First-principles data

HSE06-D3(BJ)//r²SCAN+rVV10 gives the reaction Ge-H* + SiHCl3 → Ge-Cl* + SiH2Cl2 on Si0.5Ge0.5(100)-(2×1), with one H on each dimer atom (1.22 nm² cell) (remark: r2SCAN+rVV10 missed its lab check on barriers; one random arrangement of the alloy) an ETS − EIS, with the adsorbed state as initial state (IS) of 1.40 eV and a TS energy relative to separated reactants of 0.92 eV.